crystal, symmetry, case, method, mean nearest-neighbor separation [Å], slab thickness between the outermost nuclei [Å], shortest interatomic distance [Å]
GaNbO4, P2/c, "(010) slab, 11.1 Å thick", HSE06, 1.880, 9.934, 1.850